SnS2 (space group P-3m1) (1T polytype, in tension along [2-1-10], other stresses relaxed) was studied in rev-vdW-DF2 (remark: not checked against measurements; in r2SCAN+rVV10 an instability sets in before the peak), where its engineering strain corresponding to the ideal tensile strength equals 27.5 %.